Calculated properties

LDA gives polar orthorhombic (Pca21) ZrO2 (in-plane cell vectors of the polar phase's (001) plane scaled by +2% biaxial strain, own orientation of lowest energy) (remark: not checked against measurements) a shortest pseudocubic lattice parameter of 4.946 Å, an intermediate pseudocubic lattice constant of 5.117 Å and a largest of the three pseudocubic cell lengths of 5.318 Å.
r2SCAN+rVV10 gives Se-site C in free-standing 1T-PtSe2 single layer (remark: depends on the cell's size; not checked against measurements) a formation energy when neutral (from graphite and solid Se) of 3.85 eV.
transition-state theory on r2SCAN+rVV10 predicts that the reaction SiH4(g) → SiH3* + H* (dissociative adsorption) at two neighbouring rebonded atoms at a step's foot (bare Si and bare Si) on clean Si(001)-2×1 with rebonded SB steps (4.73 nm² cell) (remark: this method missed its lab check on barriers; the steps were kept buckled, though a level form with spins is lower in some methods) has a log10 of the rate coefficient in s⁻¹ for crossing the barrier out of the adsorbed state at 800 °C of 11.1 and a log10 of the rate coefficient in s⁻¹ for crossing the barrier out of the adsorbed state at 1000 °C of 11.2.
CCSD(T)//ωB97X-D3(BJ) predicts that dissociative electron attachment to gas-phase SiHBr2 yielding SiBr2⁻ + H (remark: not checked against measurements) has a 0 K thermochemical limit for the reaction of 0.56 eV.